Simulation summary

1. CdNi2Cl6 [P-31m]: r2SCAN+U+rVV10 separation of the two highest valence bands in the VBM spin channel 0.00 eV